[r2SCAN meta-GGA] In vacancy near the interface of Al2O3 on an In-terminated InP(001) surface, 9.4 Å into the InP from interface 2, the lower cation-terminated (001) face of InP against Al2O3, at a site bonded to 4 P (remark: one site in one model; the defect moves or rebonds away from this site; the same calculation in HSE06 missed its lab check): defect transition level (+1/-3) above E_V of InP = 0.81 eV